1. In₄Al₄N₂As₅P (space group Cm): mBEEF (remark: doubtful: it includes the strain energy of another functional's geometry) mixing enthalpy with respect to Amm2 In₂Al₂NAs₃ and Amm2 In₂Al₂NP₃ 3.655 meV per atom
2. In4Al4N2AsP5 (space group Imm2): PBEsol mixing enthalpy with respect to Amm2 In₂Al₂NAs₃ and Amm2 In₂Al₂NP₃ 3.998 meV per atom